compound, system, functional, remark, result
Ti on the Al site at the (112)[1-10] symmetric tilt grain boundary of θ-CuAl₂, 1.21 solute atoms/nm², DFT-r2SCAN, may include another fault beside the boundary; a lower structure may exist, "minimum Ti-Cu distance 2.69 Å; minimum Ti-Al distance 2.73 Å; segregation-induced normal expansion of the grain boundary, relative to the undecorated boundary -0.02 Å"
a-HfO₂ (6.7 OH/nm²), "reaction O-H* + MoO2Br2 → O-MoO2Br* + HBr, cell footprint 1.19 nm²", r2SCAN+rVV10, not checked against measurements; one patch of a glass that a learned potential made, "ΔEr for forming the adsorbed products from the non-interacting reactants -1.43 eV; reaction energy including product desorption, relative to the separated reactants -1.15 eV; by-product desorption energy 0.28 eV"
"F-covered monoclinic ZrO₂(-111), 18.0 F atoms/nm²", "reaction Zr* + 4 F* + 4 CH3OH(g) → Zr vacancy + Zr(OCH3)4(g) + 4 HF(g) at a top Zr atom (originally bonded to already come out onto the surface, 6.4 Å from its site, and has 6 F), 1.33 nm² supercell with the surface rebuilt", RPBE//r2SCAN+rVV10, "r2SCAN+rVV10 missed its lab check on which materials etch; the surface has many rebuilt forms, and lower ones may exist; the surface is metastable, as it has a lower form", overall reaction energy per atom removed 3.03 eV
wurtzite CoO(0001) with 5.7 bridging OH per nm² (a model of cobalt's native oxide) versus amorphous SiO2 with 4.1 OH per nm², "initial uptake of MoCl5 after the inhibitor acetylacetone (enol) (100 Pa; a full layer wherever it stays), gas-phase precursor at a pressure of 10 Pa", transition-state theory on r2SCAN+rVV10 (no better than guessing on published processes), "this method missed its lab check on sticking probabilities; first steps on ideal surfaces, not a film's selectivity; one patch of a glass that a learned potential made; the slab has a lower form; this approach missed its lab check on selectivity; uptake on SiO2 may be too low; uptake on oxidised Co may be too high", decimal log of the ratio of uptake rates on oxidized Co and on SiO₂ at 250 °C 1.0; decimal log of the ratio of uptake rates on oxidized Co and on SiO₂ at 400 °C 1.8
amorphous In-Ga-Zn-O (In:Ga:Zn = 3:1:2), "In atom (neighbours O at 2.11, 2.12, 2.16, 2.19, 2.21 and 2.24 Å; nearest metal In at 3.13 Å; 4.6 Å from the defect) at an O vacancy (charge +1; the missing O was bonded to 2 In and 1 Ga; nearest metals Ga at 1.7 Å, In at 2.2 Å, In at 2.4 Å, Ga at 3.2 Å and Zn at 3.4 Å)", DFT-r2SCAN, a learned potential made the glass; it may ionize in a larger cell; this form is never the stable one in HSE06, s-projected atomic spin population (PAW sphere) 0.002 electrons; p spin population ρp inside the atom's PAW sphere 0.002 electrons; l = 2 spin population in the atom's PAW augmentation sphere 0.002 electrons
MoO₂I₂(g) + 3 HCOOH(g) → Mo(s) + 3 CO₂(g) + 2 H₂O(g) + 2 HI(g), -, CCSD(T) with measured sublimation enthalpies, -, reaction enthalpy at 298 K -0.92 eV
second intermediate in the aqueous cleavage of the Si-N bond of Si(NH2)2-NH in the ring Si(NH2)2NH(SiH2NH)2 (a cluster model of silicon nitride) by acid hydrolysis with H3O⁺, "3 further explicit waters, etchant at 1 mol/L, associative path; at this point: adduct", ωB97M-V/SMD//B3LYP-D4, -, Si(central)–N(leaving) Wiberg index 0.70; charge of the central Si in Knizia's intrinsic atomic orbital scheme 1.73 e; IAO charge on the leaving N -1.18 e; new-bond Si–O Wiberg index 0.70
Ti substituting for one Cu atom at a depth of 2.5 Å in Cu(110), -, rev-vdW-DF2, -, Ti height above the topmost atoms of the clean surface -2.39 Å; shift of Ti from its lattice site 0.08 Å; nearest Ti–Cu separation 2.48 Å; Bader net atomic charge Q(Ti) 1.23 e; largest atomic displacement in the host lattice 0.09 Å
(0001) surface of β-Si₃N₄ bearing 6.0 NH₂ and 6.0 NH per square nanometer, "band of the umbrella of SiH3 bonded to N (mixed with the antisymmetric deformation of SiH3 bonded to N; one mode per cell) at the reacting site after the step N-H* + SiH3(NiPr2) → N-SiH3* + HNiPr2, cell covering 1.5 square nanometres", DFT-PBEsol, "not checked against measurements; the product may have lower forms; rough, from few k-points", in-plane IR intensity per cell (x + y) 210 km/mol
initial adduct of WCl₅ with Si(NH₂)₄ in their gas-phase reaction to form W(NHSi(NH₂)₃)Cl₄ and HCl, doublet; second reactant: a molecular model of an amino group; surface modeled: silicon nitride, ωB97M-V//ωB97X-D3(BJ), not checked against measurements; strong spin-orbit coupling is left out, H − H(separated reactants) at 298 K -126.8 kJ mol⁻¹
gaseous Ti(OH)4, name: tetrahydroxotitanium, PBE0-D3(BJ)//ωB97X-D3(BJ), not checked against measurements, vertical ionisation energy (VIE) 11.03 eV; adiabatic ionization energy 10.25 eV; adiabatic electron affinity 0.31 eV; vertical electron detachment energy of the anion 1.20 eV
clean TiN(100), "reaction W(CO)6 → W(CO)5* + CO*, cell footprint 1.16 nm²", r2SCAN+rVV10, -, Bader net atomic charge of the reacting Ti at the saddle point 1.88 e; Bader net atomic charge of the reacting W at the saddle point 1.57 e; Bader net atomic charge of the reacting C at the saddle point 0.60 e